Formula & Space group & Case & observed & Method & Result \\
\hline
TiH & Fm-3m & - & - & r2SCAN & net magnetic moment μ 0.00 μ_B/atom \\
Hg$_4$TaCl$_6$ & P$\bar{3}$1m, No. 162 & - & - & r2SCAN+rVV10 & volume per atom 24.9 A^3/atom \\
Ca$_2$Ti$_3$O$_8$ & C2/m, No. 12 & - & - & HSE06 & calculated E$_g$^dir 4.63 eV \\
ScRuTe & F$\bar{4}$3m, No. 216 & - & - & r2SCAN & r2SCAN electron-phonon resistivity at 300 K in the lowest-resistivity direction 40.92 uOhm cm; r2SCAN electrical resistivity anisotropy ratio (max/min) 1; phonon-limited resistivity at 77 K from the Ziman formula (r2SCAN) 6.69 uOhm cm; temperature coefficient of resistivity (TCR) due to electron-phonon scattering at 300 K, calculated with r2SCAN 0.36 % per K; r2SCAN Drude scattering time τ at 300 K 7.3 fs; Drude plasma frequency calculated with r2SCAN 4.04 eV \\
CaSnS$_2$ & R$\bar{3}$m, No. 166 & - & - & r2SCAN+rVV10 & D$_{calc}$ 3.86 g/cm^3; E$_{coh}$ 4.37 eV per atom \\
Sr$_2$GaSn & Amm2, No. 38 & - & - & r2SCAN with spin-orbit coupling & average spin splitting at the Fermi level (r2SCAN) 13 meV \\
FrV$_3$O$_6$(TeO$_3$)$_2$ & P6$_3$, No. 173 & - & - & r2SCAN, of the electrons alone, at long wavelengths & refraction index 2.139; optical birefringence 0.184 \\
Rb$_2$W$_4$O$_{13}$ & P2, No. 3 & - & - & r2SCAN & max. k_t² 48.8 %; maximum longitudinal piezoelectric coefficient d$_{33}$ 36.4 pC/N; piezoelectric coefficient e$_{33}$ along the direction of its maximum 4.92 C/m²; max. clamped-film piezoelectric constant e31,f 1.76 C/m²; piezoelectric voltage coefficient g$_{33}$ along the direction of its maximum 109.1 mV m/N; maximum energy harvesting figure of merit e$_{31}$,f²/ε 14.7 GPa \\
titanium oxyfluoride & P2/m, No. 10 & - & - & r2SCAN & volume per atom 13.9 A^3/atom \\
stannite-type CuMn2InSe4 & I-42m & - & - & r2SCAN & DOS effective mass of electrons m$_{de}$ 0.25 m0; minimum directional electron effective mass 0.24 m0; effective electron mass m$_n$* in the direction of largest mass 0.32 m0; energy separation to the next conduction band at the CBM 1.15 eV; density of states effective mass of holes m$_{dh}$ 6.51 m0; m$_h$* along the lightest direction 2.59 m0 \\
LiSr$_2$ReO$_6$ & R$\bar{3}$, No. 148 & - & - & r2SCAN with independent particles and HSE06's gap & electronic contribution to the relative permittivity at the independent-particle level 4.92; V-number 13.1; polarization anisotropy of the absorption onset 0.01 eV; maximum theoretical power conversion efficiency (PCE) of a solar absorber layer 500 nm thick 1.1 %; optical absorption coefficient α at 589 nm 0.00 per μm \\
NaN3 & C2/m & - & NaN3 (hexagonal, R-3m): density = 1.853 g/cm³ & r2SCAN & D$_{calc}$ 1.93 g/cm^3; energy above the convex hull of competing phases -20 meV atom⁻¹; E$_{coh}$ 3.99 eV per atom \\
LiPtBi & F$\bar{4}$3m, No. 216 & - & - & PBEsol & Allen–Dynes logarithmic average frequency 7.1 meV; intrinsic London penetration depth 40 nm; ξ$_{clean}$ 564 nm; superconducting gap anisotropy on the Fermi surface 16 %; λ$_{ep}$⟨(ħω)²⟩ 108 meV² \\
TiPd$_3$Cd$_2$H & P4/mmm, No. 123 & - & - & r2SCAN & volume per atom 14.4 A^3/atom \\
sulfur diiodide & P4$_2$nm, No. 102 & - & - & r2SCANh & calculated E$_{gap}$ 1.14 eV \\
PtCuZn & Cmmm, No. 65 & - & - & r2SCAN & net magnetic moment μ 0.00 μ_B/atom \\
LiPd$_2$H$_2$ & I4/mmm, No. 139 & spin polarisation off & - & r2SCAN & D$_{calc}$ 7.43 g/cm^3; total DOS at the Fermi energy 0.256 per eV per atom \\
ZrMoGe & P4/nmm, No. 129 & - & - & r2SCAN & net magnetic moment μ 0.00 μ_B/atom \\
Cu2S & P43212 & - & Cu2S (γ): hole mass = 1.7 m_e (300 K) & r2SCAN & DOS effective mass of electrons m$_{de}$ 0.29 m0; minimum directional electron effective mass 0.29 m0; effective electron mass m$_n$* in the direction of largest mass 0.30 m0; energy separation to the next conduction band at the CBM 0.26 eV; density of states effective mass of holes m$_{dh}$ 3.88 m0; m$_h$* along the lightest direction 1.75 m0 \\
Th2HgP2O2 & P42/nmc & - & - & HSE06 & calculated E$_g$^dir 0.70 eV; D$_{calc}$ 9.39 g/cm^3; energy above the convex hull of competing phases 64 meV atom⁻¹ \\
VO(AsO4) & P4/n & - & - & r2SCAN+rVV10 & lowest optical phonon frequency ω$_{opt}$(Γ) 101 cm⁻¹; ω$_{max}$(Γ) with LO–TO splitting 1063 cm⁻¹; smallest eigenvalue of the total (electronic + ionic) static dielectric tensor 4.22 \\
tetragonal SiS2 & I-42d & - & - & a calculation of masses (PBEsol's bands fitted to HSE06's, without spin-orbit coupling) & electron Fermi-surface complexity factor calculated with the HSE06 hybrid functional 1.0; HSE06 electron DOS mass 0.48 m0; minimum eigenvalue of the electron effective mass tensor at the HSE06 level 0.37 m0; effective mass m* of electrons along the axis of largest mass from the HSE06 hybrid functional 0.57 m0; minimum same-k energy spacing from the lowest conduction band to the next near the conduction band minimum in HSE06 1.26 eV; assured Fermi surface complexity factor for electrons from HSE06 1.0 \\
HfZrBr$_4$Cl$_2$ & C2/m, No. 12 & - & - & r2SCAN+rVV10 & volume per atom 29.0 A^3/atom \\
Hg4(BF4)F & P1 & - & - & HSE06 & calculated E$_{gap}$ 1.71 eV \\
Ge$_2$TeBr$_2$ & R$\bar{3}$m, No. 166 & - & - & r2SCAN+rVV10 & formation enthalpy -0.31 eV per atom \\
K$_2$NiTe$_2$ & Immm, No. 71 & - & - & HSE06 & calculated E$_{gap}$ 1.28 eV \\
Hf$_7$O$_{10}$F$_8$ & Pc, No. 7 & - & - & HSE06 & formation enthalpy -3.73 eV per atom \\
Cs2MgH4 & C2/m & - & - & r2SCAN & orientation-averaged dn/dp 47.67 10⁻³ per GPa; maximum n⁷p²/(ρv) for Brillouin scattering 415.9 10⁻⁹ m² s/kg \\
CsGeClF$_2$ & P2$_1$/m, No. 11 & - & - & r2SCAN, of the electrons alone, at long wavelengths & optical birefringence 0.281; refraction index 1.662 \\
InGa$_2$AlSe$_4$ & P3m1, No. 156 & - & - & r2SCAN & calculated Kane parameter E$_p$ for the transition across the lowest direct bandgap 2.76 eV; calculated absorption onset offset E$_{onset}$ − E$_g$ 0.56 eV \\
YAgTe$_2$ & P3m1, No. 156 & - & density = 6.6 g/cm³ (trigonal, CuScS2 type, X-ray) & r2SCAN+rVV10 & D$_{calc}$ 5.99 g/cm^3; energy above the convex hull of competing phases 31 meV atom⁻¹; E$_{coh}$ 4.18 eV per atom \\
TaO$_2$(ClO$_2$) & Cc, No. 9 & - & - & r2SCAN+rVV10 & net magnetic moment μ 0.00 μ_B/atom \\